Calculated properties

Q: What does HSE06 on r2SCAN geometries give for an O atom (bonded to 4 In; 3.58 Å from the defect) at interstitial H (charge +1; as a hydroxyl; nearest metals Zn at 2.4 Å, In at 2.5 Å, Zn at 2.5 Å, Ga at 2.6 Å and Zn at 2.7 Å) in a-In–Ga–Zn–O with cation ratio In:Ga:Zn = 3:2:1 (remark: such values missed their lab check; a learned potential made the glass; the sign means little, as η is near 1)?
A: The quadrupole coupling C_Q of ¹⁷O is 2.47 MHz.

Q: What does r2SCAN give for an O atom (bonded to 1 In and 2 Ga at 1.84 to 2.15 Å) in amorphous In-Ga oxide (In:Ga = 3:1) (defect-free, quenched sample 6) (remark: such values missed their lab check; a learned potential made the glass)?
A: The quadrupole coupling C_Q of ¹⁷O is 4.28 MHz and the field-gradient asymmetry η is 0.47.

Q: What does r2SCAN give for an O atom (bonded to 2 Ga and 1 Zn at 1.86 to 1.89 Å) in a-In–Ga–Zn–O with cation ratio In:Ga:Zn = 1:4:1 (melt-quench model no. 5, without defects) (remark: such values missed their lab check; a learned potential made the glass)?
A: The quadrupole coupling C_Q of ¹⁷O is 4.96 MHz and the field-gradient asymmetry η is 0.80.

Q: What does HSE06 on r2SCAN geometries give for an O atom (bonded to 2 In and 1 Ga; 1.76 Å from the defect) at interstitial H (charge +1; as a hydroxyl; nearest metals Zn at 2.3 Å, Zn at 2.5 Å, Ga at 2.7 Å, Ga at 3.0 Å and In at 3.0 Å) in InGaZnO₄ quenched into the amorphous state at 270 K ps⁻¹ (remark: such values missed their lab check; a learned potential made the glass)?
A: The quadrupole coupling C_Q of ¹⁷O is 4.28 MHz.

Q: What does LAK on r2SCAN geometries give for an O atom (bonded to 3 In and 1 Zn; 3.27 Å from the defect) at an O vacancy with one H 3.4 Å away (charge -1; as H on metal; the missing O was bonded to 3 In and 1 Zn; the metals nearest to the vacant site are Zn at 1.6 Å, In at 1.9 Å, In at 1.9 Å, In at 2.8 Å and In at 3.4 Å) in amorphous In-Zn oxide (In:Zn = 1:1) (remark: such values missed their lab check; a learned potential made the glass; it may ionize in a larger cell; metals trap two of the electrons, and in HSE06 such forms are almost never as stable as charge +1)?
A: The quadrupole coupling C_Q of ¹⁷O is 2.61 MHz.

Q: What does HSE06 on r2SCAN geometries give for an O atom (bonded to 1 In and 2 Zn; to 2 In and 2 Zn without the defect; 3.64 Å from the defect) at an O vacancy holding one H (charge -1; as H on metal; the missing O was bonded to 3 In and 1 Zn; nearest metals Zn at 1.7 Å, In at 1.9 Å, In at 2.7 Å, Zn at 3.1 Å and In at 3.2 Å) in a-In–Ga–Zn–O with cation ratio In:Ga:Zn = 5:1:6 (remark: such values missed their lab check; a learned potential made the glass; metals trap two of the electrons, and in HSE06 such forms are almost never as stable as charge +1)?
A: The quadrupole coupling C_Q of ¹⁷O is 4.23 MHz.

Task: estimate the r2SCAN result for an O atom (bonded to 1 In and 2 Ga at 1.86 to 2.11 Å) (the higher in coupling of 2 such) in amorphous In-Ga oxide (In:Ga = 1:5) (defect-free, quenched sample 4) (remark: such values missed their lab check; a learned potential made the glass).
Answer: quadrupole coupling C_Q of ¹⁷O 4.88 MHz and field-gradient asymmetry η 0.24

Q: What does LAK on r2SCAN geometries give for an O atom (bonded to 2 In and 1 Ga; 3.18 Å from the defect) at an O vacancy holding one H (charge -1; as H on metal; the missing O was bonded to 2 In and 2 Zn; nearest metals Zn at 1.8 Å, Zn at 1.9 Å, In at 2.1 Å, In at 2.6 Å and Zn at 3.7 Å) in a-In–Ga–Zn–O with cation ratio In:Ga:Zn = 3:1:1 (remark: such values missed their lab check; a learned potential made the glass; it may ionize in a larger cell; metals trap two of the electrons, and in HSE06 such forms are almost never as stable as charge +1)?
A: The quadrupole coupling C_Q of ¹⁷O is 4.41 MHz.